r2SCAN gives the (31-2) surface plane of graţianite (Bi2MnS4) (top layer S, then Bi, S and BiS2) an offset of occupied surface levels above the VB edge of 0.16 eV and a directionally averaged tensile surface stress of 0.4 N/m.

r2SCAN gives the (01-12) surface of Ba2Re6S11 (R-3c) (ending in half a plane of S over BaS) an offset of occupied surface levels above the VB edge of 0.13 eV, an energy separation of unfilled surface states below the conduction-band bottom of 0.98 eV and a directionally averaged tensile surface stress of -0.1 N/m.

r2SCAN gives a (210)-oriented gamma-Li3PO4 surface (top layer Li, then O and Li) an offset of occupied surface levels above the VB edge of 0.14 eV and a directionally averaged tensile surface stress of 0.1 N/m.

r2SCAN gives a (11-20)-oriented trigonal SiC surface (P3m1, #156) (top layer SiC, then SiC) an offset of occupied surface levels above the VB edge of 0.42 eV, an energy separation of unfilled surface states below the conduction-band bottom of 0.63 eV and a directionally averaged tensile surface stress of -1.2 N/m.

r2SCAN+U predicts that the (100) surface of NaNiF3 (Pnma) (ending in 2 F over Na) has an offset of occupied surface levels above the VB edge of 0.26 eV, an energy separation of unfilled surface states below the conduction-band bottom of 0.50 eV and a directionally averaged tensile surface stress of -0.1 N/m.

r2SCAN+U gives a (11-20)-oriented rhombohedral Ca4NiO6 surface (R-3c, #167) (top layer 2 Ca, then 2 O) an offset of occupied surface levels above the VB edge of 0.19 eV and a directionally averaged tensile surface stress of 0.8 N/m.

r2SCAN+U predicts that a (110)-oriented cubic Ba2NiRhO6 surface (Fm-3m, #225) (top layer 2 O, then Ba2NiRhO2) has an offset of occupied surface levels above the VB edge of 0.24 eV and a directionally averaged tensile surface stress of 0.1 N/m.

r2SCAN+rVV10 gives a (010)-oriented monoclinic Sr5SeS4 surface (C2/m, #12) (top layer Sr5SeS4, then Sr5SeS4) an offset of occupied surface levels above the VB edge of 0.58 eV and a directionally averaged tensile surface stress of 0.5 N/m.

r2SCAN predicts that the (101) surface of GdVO4 (I41/amd) (ending in Gd over 2 O) has an offset of occupied surface levels above the VB edge of 0.24 eV and a directionally averaged tensile surface stress of 0.1 N/m.

r2SCAN+rVV10 gives a (01-1)-oriented triclinic C2H7GdO8S surface (P-1, #2) (top layer H (out of HO), then H (out of GdC2H2O2), O, O, H, H, H, GdC2HO2 (out of GdC2H2O2), O (out of HO) and O) an offset of occupied surface levels above the VB edge of 0.12 eV and a directionally averaged tensile surface stress of 0.3 N/m.

r2SCAN gives a (201)-oriented beta-Zr2O(PO4)2 surface (top layer O (out of ZrO), then 2 O, OP, Zr (out of ZrO) and O) an offset of occupied surface levels above the VB edge of 1.32 eV and a directionally averaged tensile surface stress of 1.2 N/m.

r2SCAN gives the (11-20) surface of Sm3MnAlS7 (P63) (ending in half a plane of S over S (out of SmS2), Sm, SmS (out of SmS2), half a plane of S and Sm) (remark: 4f levels left out) an offset of occupied surface levels above the VB edge of 0.14 eV, an energy separation of unfilled surface states below the conduction-band bottom of 0.20 eV and a directionally averaged tensile surface stress of -0.1 N/m.